crystal & symmetry & system & theory & result \\
\hline
FeYbGe(010) slab & No. 12 & film 6.1 angstroms in thickness & DFT-PBEsol & total magnetic moment per atom 0.55 μB per atom \\
SnCd2S2Se(11-20) slab & No. 156 & film 4.0 angstroms in thickness & DFT-PBEsol & E_vac − E_CBM 3.48 eV \\